{"compound": "CaYPt2", "space_group": "P4/mmm", "method": "r²SCAN", "optical dielectric constant (real part, 633 nm)": -11, "imaginary dielectric function ε_2(633 nm)": 14}